{"formula": "Ru at the Σ5 (310)[001] symmetric tilt grain boundary of Cu (fcc)", "case": "substituting for Cu, 1.24 solute atoms per nm²", "xc": "DFT-r2SCAN", "shortest Ru-Cu distance [Å]": 2.62, "Bader charge of the Ru solute [e]": -0.04, "expansion normal to the boundary, relative to the clean one [Å]": 0.01}